{"formula": "(101)-oriented alpha-cristobalite SiO₂ with 4.9 Q3 Si-OH surface sites per nm²", "case": "loss peak (mostly the C-H stretch of CH bonded to two C and Ru) in the infrared difference spectrum (after less before, reacting groups only, field normal to the surface, 20 cm-1 line width) of the step O-Ru(C5H5)* + H2O + H2O → O-Ru(OH)* + CpH + H2O (earlier: RuCp2 binds at O-H and loses Cp as CpH), cell area 1.6 nm²", "xc": "r2SCAN+rVV10", "remark": "not checked against measurements; the product may have lower forms", "loss of infrared intensity per cell, expressed as that of a single line of equal height [km/mol]": 1.9}
{"formula": "reaction Ni(EtCp)2* → Ni(cyclo[C(CHCH3)CHCHCHCH])(EtCp)* + H* on Al-terminated NiAl(100)", "xc": "harmonic transition-state theory on r2SCAN+rVV10//rev-vdW-DF2", "remark": "the same calculation in rev-vdW-DF2 missed its lab check on barriers; a bond is so stretched that an adsorbate may be little more than its pieces", "log10 of the reverse rate constant in s⁻¹ at 300 °C, per site at unit coverages": -23.4}
{"formula": "decomposition of SiF₃* into SiF₂* and F* over the Mo/Si-terminated (110) facet of MoSi₂ in its tetragonal phase", "xc": "optB88-vdW//rev-vdW-DF2", "remark": "the same calculation in rev-vdW-DF2 missed its lab check", "forward barrier E_a,fwd, referenced to the adsorbed reactant [eV]": 0.73}
{"formula": "amorphous In-Zn mixed oxide with a molar In-to-Zn ratio of 1:1", "case": "O atom (bonded to 2 In and 1 Zn; to 3 In and 1 Zn without the defect; 3.70 Å from the defect) at an O vacancy with one H 3.6 Å away (charge -1; as H on metal; the missing O was bonded to 1 In and 3 Zn; the metals nearest to the vacant site are In at 2.0 Å, Zn at 2.1 Å, In at 2.4 Å, In at 2.6 Å and Zn at 3.1 Å)", "xc": "LAK on r2SCAN geometries", "remark": "such values missed their lab check; a learned potential made the glass; it may ionize in a larger cell; metals trap two of the electrons, and in HSE06 such forms are almost never as stable as charge +1; the sign means little, as η is near 1", "¹⁷O QCC (C_Q) [MHz]": 4.09}
{"formula": "Ta3N5", "sg": "Cmcm", "case": "Mn on Ta's site, on the 8f site with 6 N neighbours at a mean 2.09 Å", "xc": "r2SCAN", "number of unpaired electrons (q = +1)": 1, "μ_Mn in the PAW sphere at defect charge state q = +1 [Bohr magnetons]": 1.71}
{"formula": "Co_3 cluster on Si(100)-(2×1) with Cl on both dimer atoms, one apiece", "case": "lowest energy found, reactions with the surface allowed", "xc": "PBEsol", "remark": "the same calculation in r2SCAN+rVV10 missed its lab check; an atom lies within the surface; the lowest form lies wholly beneath the top layer; it reacts with the surface, and a lower structure may well be missing", "average adatom–adatom binding energy per atom of the cluster, isolated-adatom reference (positive = attractive) [eV]": 0.36, "energy per atom relative to the bulk metal [eV]": 0.39, "binding energy per atom relative to free atoms (positive = bound) [eV]": 5.43}
{"formula": "a Si vacancy near the interface of SiO2 on Si0.75Ge0.25(110) strained to Si", "case": "8.7 Å into the Si0.75Ge0.25 from interface 1, at a site bonded to 4 Si", "xc": "r2SCAN", "remark": "one site in one model; the defect moves or rebonds away from this site; a nearby site is lower; a lower state of another sort isn't counted; its rebonding leaves an atom further out short of a bond; not converged with the cell's size; the same calculation in HSE06 missed its lab check", "effective correlation energy U_eff at charge state -2 [eV]": 0.81, "effective correlation energy U_eff at charge state -3 [eV]": -0.03}
{"formula": "dissociation of adsorbed BH₃ to adsorbed BH₂ and H on Rh(111) with 1.9 preadsorbed acetylacetonate ligands per nm²", "case": "1.57 nm² cell, acac: acetylacetonate", "xc": "rev-vdW-DF2", "remark": "not checked against measurements", "reaction energy at infinite separation of the adsorbed species [eV]": -0.10}